Computed values

| Compound | Space group | Case | Method | Result |
|---|---|---|---|---|
| Sn13HgSe26 | R-3 | - | r²SCAN+rVV10 | net magnetic moment μ 0.0 μ_B/atom |
| MnSeO4 | R-3 | (0001) surface | r²SCAN+U+rVV10 | depth of the valence band maximum below the vacuum level in semilocal DFT 8.91 eV; E_vac − E_CBM (semilocal DFT) 6.26 eV |
| Ta2Sc5C6F2 | R-3m | - | DFT (r2SCAN) | net magnetic moment μ 0.0 μ_B/atom |
| CsSiCl2F3 | C2 | - | r²SCAN+rVV10 | net magnetic moment μ 0.0 μ_B/atom |
| LuLaCaO2F4 | P3m1 | - | DFT (r2SCAN) | average volume per atom 14 Å^3/atom |
| NaLiCaBr4 | Pnma | - | hybrid DFT (HSE06) | theoretical band gap E_g 5.8 eV |
| InLaS2 | R-3m | - | hybrid DFT (HSE06) | average volume per atom 29 Å^3/atom |
| RuO3 | R-3c | - | DFT (r2SCAN) | density 5.65 g/cm^3; energy above the convex hull of competing phases 134 meV per atom; cohesive energy (E_coh) 4.48 eV atom⁻¹; density of states at the Fermi level 0.44 per eV per atom |
| Ta8Ir8Sr15NaO48 | P1 | - | DFT (r2SCAN) | net magnetic moment μ 0.0 μ_B/atom |
| Th7BiYBa23S56 | Amm2 | - | r²SCAN+rVV10 | density 4.64 g/cm^3; energy above the convex hull of competing phases 22 meV per atom; cohesive energy (E_coh) 5.07 eV atom⁻¹ |
| calcium tellurate (CaTeO4) | P2/c | - | DFT (r2SCAN) | density 4.88 g/cm^3; energy above the convex hull of competing phases 30 meV per atom; cohesive energy (E_coh) 4.55 eV atom⁻¹ |
| Ba3O4 | P6_3mc | - | hybrid DFT (HSE06) | theoretical band gap E_g 3.5 eV |
| CrNb14O15 | Pmmm | - | DFT (r2SCAN) | density 7.13 g/cm^3; energy above the convex hull of competing phases 21 meV per atom; cohesive energy (E_coh) 6.72 eV atom⁻¹; density of states at the Fermi level 0.32 per eV per atom |
| CuAcSb2 | I4/mmm | (107) facet | r²SCAN+rVV10 | surface formation energy 0.9 J m-2 |
| Sn4Cu3Pd12 | P6_3/m | (0001) facet, slab: large | RPBE | ΔE_H (RPBE) -0.33 eV; ΔE_S (RPBE) -1.05 eV; RPBE adsorption energy of H relative to that of S 0.72 eV |
| YGd3SrSi3O13 | P6_3 | - | DFT (r2SCAN) | formation energy from the elements -3.5 eV atom⁻¹ |
| Ga5AgBa7Se15 | P31c | - | TASK | theoretical TASK lowest direct band gap minus fundamental band gap 0.00 eV |
| Hf2Ni2SnGe | P-4m2 | - | r²SCAN+rVV10 | formation energy from the elements -0.7 eV atom⁻¹ |
| Ge2Nb7N6 | P-6m2 | (0001) facet | DFT (r2SCAN) | WF 5.6 eV |
| Bi3SbS6 | P2_1/m | - | r²SCAN+rVV10 | formation energy from the elements -0.4 eV atom⁻¹ |
| Ni8Y3Ge8 | I4/mmm | - | DFT (r2SCAN) | formation energy from the elements -0.6 eV atom⁻¹ |
| calcium ferrite-type CaAl2O4 | Pnma | - | DFT (r2SCAN) | modulus of rigidity (G) 137 GPa; modulus of elasticity 337 GPa |
| Hf4Mg3N8 | R-3m | - | DFT (r2SCAN) | formation energy from the elements -1.4 eV atom⁻¹ |
| MoTaAlO6 | Cmmm | - | r²SCAN+rVV10 | compression modulus 258 GPa |
| KInSe2 | C2/c | - | HSE06+D3 | formation energy from the elements -1.1 eV atom⁻¹ |
| MgHf2TiN4 | P-3m1 | - | DFT (r2SCAN) | density 9.39 g/cm^3; energy above the convex hull of competing phases 25 meV per atom; cohesive energy (E_coh) 6.58 eV atom⁻¹; density of states at the Fermi level 0.20 per eV per atom |
| AlCu3LiSbO6 | C2/c | - | DFT (r2SCAN) | density 5.55 g/cm^3; energy above the convex hull of competing phases 4 meV per atom; cohesive energy (E_coh) 4.68 eV atom⁻¹ |
| Zn17YCa | R3m | (0001) facet | DFT (r2SCAN) | surface formation energy 1.1 J m-2 |
| ordered Mg0.6Zn0.4O | C2/m | Cr_{Mg} center | the study of a defect (r²SCAN, against HSE06's band edges) | defect formation energy for a midgap Fermi level, minimized over the allowed atomic chemical potentials -0.21 eV |
| Ir3Ru2B3 | P6_3/mmc | (10-10) facet, slab: large | DFT (r2SCAN) | meta-GGA (r2SCAN) adsorption energy for *O -0.57 eV |
| Ga32IrAs7P24 | P-43m | - | r²SCANh | net magnetic moment μ 0.0 μ_B/atom |
| lutetium phosphate (LuPO4) | I4_1/a | Ag_{i} center | r²SCAN, against HSE06's band edges | donor level below the CBM 2.32 eV; acceptor ionization energy 5.54 eV; ionisation energy of the defect's deepest level with respect to the closer band edge 2.32 eV |